Computed values

MgTaRuPt (F-43m); GGA-PBEsol (remark: doubtful: the cell is unstable against strain in DFT); elastic constant C11: 155.9 GPa; elastic constant C12: 239.8 GPa; elastic constant C44: 97.54 GPa
AuPd4Sb (R-3m); PET-MAD-S 1.6 (machine-learned potential); elastic constant C11: 152.3 GPa; elastic constant C12: 124.2 GPa; elastic constant C13: 113.9 GPa; elastic constant C33: 141.6 GPa; elastic constant C44: -5.60 GPa